Calculated properties

Formula & Symmetry & Case & Theory & Remark & Result \\
\hline
Al & Fm-3m & O trapped at a vacancy & r2SCAN+rVV10 on rescaled r2SCAN geometries & not checked against measurements & log₁₀ c$_v$ for 50% O trapping at 100 °C (c$_v$ in vacancies per host atom) -2.3; log₁₀ c$_v$ for 50% O trapping at 400 °C (c$_v$ in vacancies per host atom) -1.6; log₁₀ c$_v$ for 50% O trapping at 800 °C (c$_v$ in vacancies per host atom) -1.2 \\
unsupported (10$\bar{1}$0) slab of corundum-type α-Al$_2$O$_3$ (space group R$\bar{3}$c) containing 12 cation layers & - & hkl in the 4.8 × 4.8 × 13.0 Å cell setting, 3 HF/62 Å² adsorbed on each face & PBEsol on r2SCAN+rVV10 geometries & not checked against measurements; sensitive to the arrangement of H & absolute electrostatic potential energy difference between the vacuum regions on either side of the slab 0.00 eV \\
Na + Ir system (two neutral atoms in free space) & - & lowest electronic state found, relative to the separated-atom limit & scalar-relativistic LDA & not checked against measurements; lacks spin-orbit coupling, which matters here & two-body interaction energy at 1.5 Å separation 8.244 eV; two-body interaction energy at 1.6 Å separation 5.147 eV; two-body interaction energy at 1.8 Å separation 0.975 eV; two-body interaction energy at 2 Å separation -1.010 eV; two-body interaction energy at 2.2 Å separation -2.033 eV \\
amorphous multicomponent oxide with In, Ga and Zn cations in a mole ratio of 2:1:2 & - & O atom (bonded to 2 In and 2 Ga; 3.21 Å from the defect) at interstitial H (charge +1; as a hydroxyl; nearest metals In at 2.5 Å, Zn at 2.7 Å, In at 2.8 Å, Ga at 2.9 Å and In at 3.1 Å) & DFT-r2SCAN & such values missed their lab check; a learned potential made the glass & ¹⁷O quadrupole coupling C_Q (eQV_zz/h) 4.45 MHz; asymmetry parameter η of the electric field gradient tensor 0.27 \\
amorphous multicomponent oxide with In, Ga and Zn cations in a mole ratio of 1:3:6 & - & hydroxyl's O at interstitial H (charge +1) & LAK with a full core hole on r2SCAN geometries & such values missed their lab check; a learned potential made the glass; some sites aren't minima in HSE06; some sites include a lasting rearrangement of the glass & mean O K-edge absorption onset over the 3 sites bonded to 3 Zn (cross-section threshold 0.25 Mb, 1 eV broadening, calibrated to the measured ZnO peak) 533.71 eV; site-averaged O K-edge XANES centroid (15 sites, range 528–548 eV, broadening 1 eV, aligned to the experimental ZnO peak) 539.46 eV; min E$_{centroid}$ across 15 sites for O K-edge XAS (528–548 eV, 1 eV broadening, calibrated on the measured ZnO peak) 538.98 eV; centre of gravity of the oxygen K-edge X-ray absorption from 528 to 548 eV, with 1 eV broadening and the energy scale set by the measured ZnO peak, largest of 15 site values 539.88 eV; site-to-site scatter of the normalized first moment of the O K-edge absorption spectrum (1σ, 15 sites) 0.29 eV; O K-edge XANES centroid over 528–548 eV, mean of the 3 sites coordinated to 1 Ga and 1 Zn, with 1 eV broadening and energies calibrated to the measured ZnO peak 539.53 eV \\
gas-phase DEA reaction ReO$_2$Cl + e⁻ → ReOCl + O⁻ & - & - & PBE0-D3(BJ)//ωB97X-D3(BJ) & not checked against measurements & E$_{th}$ (thermochemical, 0 K) 5.25 eV \\
amorphous multicomponent oxide with In, Ga and Zn cations in a mole ratio of 4:1:1 & - & O atom (bonded to 4 In; 3.11 Å from the defect) at an O vacancy (charge +2; the missing O was bonded to 4 In; nearest metals In at 2.2 Å, In at 2.2 Å, In at 2.7 Å, In at 3.4 Å and In at 3.7 Å) & DFT-r2SCAN & such values missed their lab check; a learned potential made the glass; includes a lasting rearrangement of the glass & ¹⁷O quadrupole coupling C_Q (eQV_zz/h) -1.87 MHz; asymmetry parameter η of the electric field gradient tensor 0.77 \\
gaseous Ga(O)Me & - & name: methyloxogallium & ωB97X-D3(BJ) & - & Ga–O distance 1.641 Å; Ga–C distance 1.921 Å; θ_C-Ga-O 180 ° \\
amorphous multicomponent oxide with In, Ga and Zn cations in a mole ratio of 1:2:1 & - & Zn atom (neighbours O at 1.93, 1.99, 2.00 and 2.01 Å; nearest metal Ga at 3.03 Å), pristine structure from quench run 1 & r2SCAN ΔSCF & not checked against measurements; a learned potential made the glass & core-electron binding energy shift ΔCEBE of Zn 2p from the Zn mean in the defect-free film 0.07 eV \\
reaction [AlH(CH3)2]2(g) + 1/2 [NiCl2]2(g) → Ni(s) + Al(CH3)3(g) + Al(CH3)Cl2(g) + H2(g) & - & - & rev-vdW-DF2 & this method missed its lab check, putting depositions too far uphill & electronic energy change of the reaction, ΔE -2.45 eV; reaction Gibbs energy at 200 °C with all gaseous species at partial pressures of 1 bar -3.41 eV; reaction Gibbs energy at 300 °C with all gaseous species at partial pressures of 1 bar -3.59 eV; reaction Gibbs energy at 400 °C with all gaseous species at partial pressures of 1 bar -3.78 eV \\
half-monolayer (2×1) phase of O in triply coordinated sites on Mo(110) & - & Si atom (in C3H9Si; bonded to 3 C, and to O of the surface) of the adsorbed product of the step SiMe3(NMe2) → SiMe3* + NMe2*, adsorbate coverage of 0.89 per nm² & r2SCAN ΔSCF on r2SCAN+rVV10 geometries & its lab check passed, but had no case like this; the product may have lower forms & Si 2p3/2 binding energy (referenced to the Fermi level, calibrated to one measured line) 101.03 eV \\
(101) Rh$_2$Si surface & #62 & outer planes as cut: Rh/Rh/Si/Rh at depths of 0.0/0.2/0.5/0.8 Å, axes: 5.5 × 3.9 × 7.4 Å & optB88-vdW//rev-vdW-DF2 & not checked against measurements & surface energy (at mid-range chemical potentials) 2.57 J/m² \\
C + S system (two neutral atoms in free space) & - & energies in the center-of-mass system, collision at zero impact parameter, lowest state found & scalar-relativistic Hartree-Fock & not checked against measurements; the basis may hold a barely bound electron too tightly & turning-point distance for a collision energy of 3000 eV 0.1731 Å \\
α-quartz SiO2 & P3221 & F on O's site next to interstitial H, charge -1, spin 1/2, about C1 symmetry, nucleus: Si with 1 H at 1.63 Å, 3 O at 1.67 to 1.71 Å, 1 F at 1.68 Å and 1 Si at 2.58 Å, 2.58 Å from the atom with the most spin & DFT-HSE06 & this charge is never the stable one; the isotropic part lacks core polarization & isotropic hyperfine constant a(²⁹Si) 23.8 MHz; anisotropic part b of the silicon-29 hyperfine interaction (where A∥ = a + 2b) -9.12 MHz \\
interstitial H near the interface of ZrO$_2$/SiO$_2$ on Si(001) & - & 1.0 Å into the Si from interface 1, the upper (001) face of Si against SiO2, bonded to 2 Si at charge +1, bonded to 1 Zr at charge -1 & TASK & one site in one model; shallow levels aren't counted; its depth differs with its charge & charge state stable for all Fermi levels in the Si band gap -1 e \\
gas-phase EI fragmentation SnFBr + e⁻ → [SnBr]⁺ + F + 2e⁻ & - & - & ωB97M-V//ωB97X-D3(BJ) & not checked against measurements & E$_{th}$ (thermochemical, 0 K) 12.12 eV \\
a-InGaZnO$_4$ (cooling rate 3 K/ps) & - & Zn atom (bonded to 4 O; 2.95 Å from the defect) at interstitial H (charge -1; as a hydroxyl; nearest metals In at 2.3 Å, Ga at 2.5 Å, In at 2.5 Å, Ga at 2.8 Å and Zn at 3.0 Å) & LAK on r2SCAN geometries & such values missed their lab check; a learned potential made the glass; metals trap two of the electrons, and in HSE06 such forms are almost never as stable as charge +1 & QCC C_Q for Zn-67 24.2 MHz \\
8-formula-unit anatase TiO$_2$ cell containing 1 substitutional Sr_Ti and 2 interstitial H_i & - & stress-free P2 structure, lowest-energy arrangement identified, parent anatase axes, a ≤ b & DFT (LDA) & not checked against measurements & lattice parameter along the a axis 3.707 Å; b-axis length 3.707 Å; cell parameter along the c axis 10.573 Å; volume per formula unit 36.30 Å^3; largest deviation of α, β or γ from 90° 1.2 ° \\
bare monoclinic ZrO2(-111) & - & surface Zr atom (bonded to 6 O, and to N of the adsorbate; 1.2 Å below the adsorbate-free surface's top heavy atom) beside reacted trisilylamine (split into SiH3 (on O) and H6NSi2 (on Zr)), coverage 0.75 per nm² & r2SCAN on r2SCAN+rVV10 geometries & other products may be lower & ground-state partial charge on Zr from Bader analysis 2.63 e; Zr Bader charge (core-hole state, incl. hole charge) 2.66 e \\
fragmentation pathway [SbI$_2$]⁺ → SbI + [I]⁺ (gas phase) & - & - & ωB97M-V//ωB97X-D3(BJ) & not checked against measurements & E$_{diss}$ at 0 K 4.37 eV \\
holes self-trapped as a peroxide in the +2 charge state in amorphous gallium zinc oxide (Ga:Zn atomic ratio 5:1) & - & charge +2, as a peroxide ion, with O bonded to Ga at 1.92 Å, Ga at 2.15 Å, and O bonded to Zn at 1.91 Å, Zn at 2.16 Å & DFT-r2SCAN & a learned potential made the glass; the holes would rather be in the valence band & O–O bond length 1.513 Å; highest harmonic vibrational frequency of the defect atoms (host fixed) 812 cm-1; average partial charge of that oxygen from Bader analysis -0.71 e \\
beta-trisilicon tetranitride & - & Pd$_\text{Si}$ defect, net magnetization 2 μB (q = 0), 3 μB (q = -1) & DD-r2SCAN & the spin is unsure; such values missed their lab check & ΔE$_{rel}$ at q = 0, initial geometry q = -1 0.64 eV; Huang–Rhys factor for lattice relaxation after the charge-state change -1 → 0, evaluated in charge state 0 14; effective harmonic phonon energy of the q = 0 potential energy curve in the 0/-1 configuration coordinate diagram 34 meV; ΔE$_{rel}$ at q = -1, initial geometry q = 0 0.80 eV; Huang–Rhys factor for lattice relaxation after the charge-state change 0 → -1, evaluated in charge state -1 17; effective harmonic phonon energy of the q = -1 potential energy curve in the 0/-1 configuration coordinate diagram 38 meV \\
the aqueous cleavage of the Si-O bond of SiF3-OSi(CH3)3 (a cluster model of a silylated oxide or low-k film) by acid hydrolysis with H3O⁺ & - & 3 further explicit waters, etchant at 1 mol/L, associative path & ωB97M-V/SMD//B3LYP-D4 & this method missed its lab check; a structure keeps a stray imaginary mode & third-intermediate (adduct) electronic energy relative to the reactants at infinite separation -17.2 kJ/mol \\
gas-phase ligand exchange via proton transfer WF$_6$ + HN(CH$_3$)$_2$ → W(N(CH$_3$)$_2$)F$_5$ + HF & - & - & transition-state theory with Eckart tunneling on PBE0-D3(BJ)//ωB97X-D3(BJ) & the same calculation in ωB97M-V missed its lab check on rates & log₁₀ of the rate coefficient in cm³ molecule⁻¹ s⁻¹ at 100 °C in the high-pressure limit -26.1; log₁₀ of the rate coefficient in cm³ molecule⁻¹ s⁻¹ at 200 °C in the high-pressure limit -23.7; log₁₀ of the rate coefficient in cm³ molecule⁻¹ s⁻¹ at 300 °C in the high-pressure limit -22.0; log₁₀ of the rate coefficient in cm³ molecule⁻¹ s⁻¹ at 400 °C in the high-pressure limit -20.8 \\